Computed values

With r2SCAN on r2SCAN+rVV10 geometries, we obtain for a surface W atom (bonded to 10 W, and to 2 C of the adsorbate; 0.1 Å below the adsorbate-free surface's top heavy atom) beside intact adsorbed Mo(CO)6 on bare W(110) (coverage 0.88 per nm²) (remark: at best metastable, as a reacted form is lower) a Bader charge of W (ground state) of 0.37 e and a Bader charge of W (with the core hole, counting its charge) of -0.21 e.